Calculated properties

O-precovered Mo(321) (18.9 O per nm²) with adsorbed CCO, cell cross-section 1.11 nm^2 by rev-vdW-DF2 (remark: the surface itself rearranges; the layer rearranges into a lower form than its reference; an adsorbed state may be short-lived; may include a further rebuilding of the surface) -> shortest adsorbate-to-substrate C–Mo bond distance 2.13 Å, C–C bond length in the adsorbate 1.33 Å, d(C–O) in the adsorbate 1.16 Å